DD-PBE0 on HSE06 geometries gives a vacancy of As next to a vacancy of Ga in zinc-blende GaAs in F-43m (charge +1, spin 1/2, about Cs symmetry, nucleus: As with 3 Ga at 2.41 to 2.44 Å, 3.63 Å from the atom with the most spin, mean of 2 alike) (remark: sensitive to the k-mesh; the isotropic part lacks core polarization) a ⁷⁵As isotropic hfcc of 109 MHz and a b(⁷⁵As) (anisotropic hf term, A∥ = a + 2b) of 17.6 MHz.